Calculated properties

Within DFT-r2SCAN, Ga<sub>2</sub>PSb (space group R3m, no. 160) (-2.4% biaxial strain in the (0001) plane) is found to have a calculated energy band gap of 0.00 eV.